Q: What does DD-RSH-CAM give for the Ni interstitial (Ni_{i}) in cubic ordered AlSb0.75As0.25 (P-43m) (ordered alloy)?
A: The r_min(Ni–Al), charge state q = +2 is 2.81 Å and the r_min(Ni–Al), charge state q = +1 is 2.74 Å.